Calculated properties

We ran r²SCAN+rVV10 on CuNa<sub>2</sub>P (Cmcm) and found that its B<sub>0</sub> is 39 GPa.

When Ti<sub>8</sub>C<sub>5</sub> (R-3m) is calculated with r²SCAN, the B<sub>0</sub> is 180 GPa.

When AgTe<sub>2</sub> (C2/m) is calculated with r²SCAN+rVV10, the B<sub>0</sub> is 47 GPa.

We ran r²SCAN+U on W<sub>2</sub>CuLi<sub>2</sub>O<sub>8</sub> (P-1) and found that its B<sub>0</sub> is 93 GPa.